Simulation summary

With r²SCAN shifted to the HSE06 gap, we obtain for Na3Sc2NpSe6 in C2/m a refractive index at 589 nm (perpendicular to the ab plane) of 2.47, a refractive index at 589 nm (along a) of 3.02 and a refractive index at 589 nm (along b) of 3.37.

With r²SCAN+rVV10 shifted to the HSE06 gap, we obtain for Ca2Sb in I4/mmm a refractive index at 589 nm (across c) of 3.39 and a refractive index at 589 nm (along c) of 2.25.